[HISS] In on Hf's site near the interface of amorphous HfO2 on amorphous InGa3Zn2O8, 0.4 Å into the amorphous HfO2 from interface 1, at a site bonded to 6 O (remark: one site in one model; a metastable level in HSE06; involves a charge at which the stack's own anions bond to each other; not converged with the cell's size; the same calculation in HSE06 missed its lab check): (+1/0) charge transition level above the a-InGa3Zn2O8 VBM = 2.69 eV
[HSE06] near-interface In_Al in an a-Al2O3/a-InGa3Zn2O8 stack, site in the amorphous Al2O3 film, 2.3 Å off interface 2, CN = 4 (O) (remark: one site in one model; involves a charge at which the stack's own anions bond to each other; this method missed its lab check): (+2/0) charge transition level above the a-InGa3Zn2O8 VBM = 1.25 eV, depth of the (+2/0) defect level below the conduction band edge of amorphous InGa3Zn2O8 = 1.61 eV, (+2/0) charge transition level above the a-Al2O3 VBM = 0.92 eV, depth of the (+2/0) defect level below the conduction band edge of amorphous Al2O3 = 4.52 eV